r2SCAN meta-GGA gives Sr2CeSnO6 (P21/c) an out-of-plane hole effective mass (⊥ ab) of 2.2 mₑ, a hole effective mass along b of 3.9 mₑ and a hole mass along the a-axis of 4.4 mₑ.
r2SCAN meta-GGA predicts that the Ti-Co-Ir-Zn compound TiCoIrZn (#216) has a formation energy from the elements of -0.55 eV atom⁻¹.
r2SCAN meta-GGA predicts that the Ca-Au-Al compound Ca2Au2Al (#15) has an absorptive part of the interband relative permittivity at 3 eV of 3.7 and an absorptive part of the interband relative permittivity at 5 eV of 4.9.
r2SCAN meta-GGA predicts that CaMg30ZnO32 (P4/mmm) has an average volume of calcium atoms by Bader partitioning of 9.8 Å3, an average volume of magnesium atoms by Bader partitioning of 4.5 Å3, an average volume of zinc atoms by Bader partitioning of 8.4 Å3 and an average volume of oxygen atoms by Bader partitioning of 14.1 Å3.
r2SCAN+rVV10 predicts that ordered Na0.5Li0.5BaBr3 (#14) has a Li–Br nearest-neighbor distance of 2.61 Å, a Na–Br nearest-neighbor distance of 2.81 Å and a Ba–Br nearest-neighbor distance of 3.22 Å.
r2SCAN+rVV10 gives C12H12CoN10O2 (#41) an elastic stiffness C44 of -0.1 GPa, an elastic stiffness C55 of 7.5 GPa and an elastic stiffness C66 of 28.4 GPa.
r2SCAN meta-GGA gives Mg2HfZn9 (R-3m) an absorptive part of the interband relative permittivity at 3 eV of 25 and an absorptive part of the interband relative permittivity at 5 eV of 4.8.
r2SCAN+rVV10 gives IScTe (#59) an electron effective mass m* (in-plane) of 0.78 mₑ, a conduction-band density-of-states effective mass of 2.0 mₑ, an effective conduction band density of states (300 K) of 7.2e+19 cm^-3, an energy separation between the two lowest conduction bands of 0.00 eV, a m_h of 0.41 mₑ and an effective hole mass in the layer plane of 0.28 mₑ.
HSE06 hybrid DFT predicts that the Fe-Pt-Zn compound FePt2Zn (#139) has a theoretical electronic band gap of 0.00 eV.
r2SCAN meta-GGA gives the cobalt copper antimonide CoCuSb (#129) a reflectance dip wavelength of 570 nm and a reflectivity at the dip of 44 %.
r2SCAN meta-GGA predicts that Y2Ru2Si (C2/c) has an elastic stiffness C11 of 159 GPa, an elastic stiffness C12 of 95.3 GPa, an elastic stiffness C13 of 122 GPa, an elastic stiffness C22 of 157 GPa, an elastic stiffness C23 of 93.2 GPa and an elastic stiffness C33 of 161 GPa.
r2SCAN meta-GGA gives GeIn3PtRhY3 (#174) an intraband plasma frequency of 3.15 eV, an rms band velocity at the Fermi level of 4.36 ×10⁵ m/s, a figure of merit ρ_0λ of 22.7 ×10⁻¹⁶ Ω m², a smallest intraband plasma frequency of 2.43 eV, a largest principal value of ω_p of 4.23 eV and a figure of merit ρλ along the optimal transport axis of 12.1 ×10⁻¹⁶ Ω m².
HSE06 hybrid DFT gives Ca2Pd6Sn (C2/m) a theoretical electronic band gap of 0.00 eV.
r2SCAN meta-GGA predicts that Co8Au (I4/mmm) has a mean net atomic charge of Co from Bader analysis of 0.10 e and a mean net atomic charge of Au from Bader analysis of -0.79 e.
r2SCAN meta-GGA predicts that the Ni-Ga compound NiGa4 (#229) has a Ni 3d partial density of states at the Fermi level per eV per Ni atom of 0.51, a Ga 4s partial density of states at the Fermi level per eV per Ga atom of 0.066 and a Ga 4p partial density of states at the Fermi level per eV per Ga atom of 0.35.
r2SCAN+U shifted to the HSE06 gap predicts that the cesium rubidium uranium chloride Cs2RbUCl6 (#59) has a n(0) of 1.61, an ε_inf of 2.58, an optical constant n at 589 nm of 1.64, a birefringence in the long-wavelength limit of 0.005, a birefringence at 589 nm of 0.006 and an optical absorption edge at 1 μm⁻¹ (direct transitions only) of 2.96 eV.